compound & symmetry & system & method & calculated E$_g$ (direct) [eV] \\
\hline
Sr$_2$Sb$_2$O$_7$ weberite & - & biaxially strained by -2.4% in the (001) plane, cell otherwise fixed & RS-DDH & 5.185 \\
BeZn$_2$STe$_2$ & P6$_3$mc & (11-20) biaxial strain, ε = +1.5% & PBEsol & 0.355 \\
ordered Mg$_{0.5}$Zn$_{0.5}$PbBr$_4$ & C2/m & uniaxial strain ε = -1.5% along [010] & B1WC & 3.944 \\
ScInS$_2$ & P6$_3$/mmc & - & HSE06 & 2.229 \\
LiBGeO4 & I-4 & - & HSE06 & 7.154 \\
Ba$_2$La$_2$O$_2$S$_3$ & C2/m & using the Sr$_2$La$_2$O$_2$S$_3$ cell parameters & HSE06 & 3.270 \\
ordered Sc$_{0.5}$Ga$_{0.5}$N & P3m1 & uniaxial strain ε = -1.5% along [1-100] & DD-r2SCANH & 3.678 \\
YLuTa$_2$O$_8$ & C2 & - & HSE06 & 5.907 \\